Calculated properties

At the r²SCAN+rVV10 level, diethylzinc on clean Ru(10$\bar{1}$0) (coverage 1.09 per nm², reacted: split into ZnC2H5 (on Ru) and C2H5 (on Ru), 1 Zn-C bond opened) (remark: this method missed its lab check; other products may be lower) shows an adsorption energy with surface reaction, referenced to the gas-phase molecule (exothermic negative) of -3.57 eV. At the rev-vdW-DF2//r²SCAN+rVV10 level, SiH2(NEt2)2 adsorbed on bare β-Si3N4(0001) (coverage 0.67 per nm², reacted: split into SiC8H21N2 (on N and Si) and H (on Si), 1 Si-H bond opened) (remark: not checked against measurements; the surface is metastable, as it has a lower form; other products may be lower) shows an adsorption energy with surface reaction, referenced to the gas-phase molecule (exothermic negative) of -4.92 eV. At the ωB97M-V//r²SCAN+rVV10 level, Hf(NMe2)4 adsorbed on bare tetragonal SrTiO3(001), TiO2-ended (coverage 0.83 per nm², reacted: split into HfC6H18N3 (on O and Ti) and C2H6N (on Ti), 1 Hf-N bond opened) (remark: not checked against measurements; the real surface's reconstruction is left out; other products may be lower) shows an adsorption energy with surface reaction, referenced to the gas-phase molecule (exothermic negative) of -5.82 eV. At the rev-vdW-DF2 level, SiHCl$_{3}$ adsorbed at the bare TiN(111) surface terminated by Ti atoms (coverage 1.08 per nm², reacted: split into SiH (on Ti) and 3 × Cl (on Ti), 3 Si-Cl bonds opened) (remark: the same calculation in r2SCAN+rVV10 missed its lab check; other products may be lower) shows an adsorption energy with surface reaction, referenced to the gas-phase molecule (exothermic negative) of -8.10 eV. According to RPBE-D3//r²SCAN+rVV10, hexafluoroacetylacetone (enol) adsorbed on bare wurtzite ZnO(10-10) (coverage 0.75 per nm², reacted: split into C5HO2F6 (on Zn) and H (on O), 1 O-H bond opened) (remark: not checked against measurements; other products may be lower) has an adsorption energy with surface reaction, referenced to the gas-phase molecule (exothermic negative) of -2.23 eV. According to HSE06-D3//r²SCAN+rVV10, CF2 adsorbed on hydroxylated MgO(111), with 13.1 bridging OH per nm² (coverage 1.09 per nm², reacted: split into CHOF (with OH from the surface, unbound) and F (on Mg), 1 C-F bond opened) (remark: not checked against measurements; other products may be lower) has an adsorption energy with surface reaction, referenced to the gas-phase molecule (exothermic negative) of -2.44 eV. At the ωB97M-V//r²SCAN+rVV10 level, hexafluorobutadiene adsorbed on Si(100)-(2×1), with one F on each dimer atom (coverage 0.85 per nm², reacted: split into C4F5 (on Si) and F (on Si), 1 C-F bond opened) (remark: not checked against measurements; other products may be lower) shows an adsorption energy with surface reaction, referenced to the gas-phase molecule (exothermic negative) of -3.08 eV. According to r²SCAN+rVV10, trisilylamine adsorbed on bare bixbyite In2O3(111) (coverage 0.56 per nm², reacted: split into Si3NH7 (on In and O), H (on O) and H (on In), 2 Si-H bonds opened) (remark: not checked against measurements; electrons probably enter the slab's conduction band, so it's sensitive to the cell and method; other products may be lower) has an adsorption energy with surface reaction, referenced to the gas-phase molecule (exothermic negative) of -3.06 eV. At the RPBE-D3//r²SCAN+rVV10 level, ZrCp(NMe2)3 adsorbed on Ge(100)-(2×1), with one OH and one H on each dimer, and every OH on the same side of the row (coverage 0.78 per nm², reacted: ZrC11H25N3O (with H2O from the surface, on Ge)) (remark: not checked against measurements; other products may be lower) shows an adsorption energy with surface reaction, referenced to the gas-phase molecule (exothermic negative) of -1.96 eV. According to HSE06-D3//r²SCAN+rVV10, W(NtBu)2(NMe2)2 adsorbed on bare AlN(10-10) (coverage 0.59 per nm², reacted: split into WC10H24N3 (on Al and N) and C2H6N (on Al), 1 W-N bond opened) (remark: not checked against measurements; other products may be lower) has an adsorption energy with surface reaction, referenced to the gas-phase molecule (exothermic negative) of -5.63 eV. According to r²SCAN+rVV10, ZrCl$_{4}$/H$_{2}$S-precovered zinc-blende ZnS(110) (one H$_{2}$S per top Zn, 33% split into SH and H) (coverage 0.82 per nm², reacted: its Zr on 2 S, 1 of its Cl on 1 Zn, H2S came loose from the slab, and in the surface 1 S-Zn and 1 S-H bonds opened and 1 S-H bond formed) (remark: not checked against measurements; other products may be lower) has an adsorption energy with surface reaction, referenced to the gas-phase molecule (exothermic negative) of -1.19 eV. According to rev-vdW-DF2//r²SCAN+rVV10, GaMe3 adsorbed on bare diamond(100), with symmetric dimers (2×1) (coverage 0.99 per nm², reacted: split into GaCH3 (on C) and 2 × CH3 (on C), 2 Ga-C bonds opened) (remark: the same calculation in r2SCAN+rVV10 missed its lab check; other products may be lower) has an adsorption energy with surface reaction, referenced to the gas-phase molecule (exothermic negative) of -5.00 eV.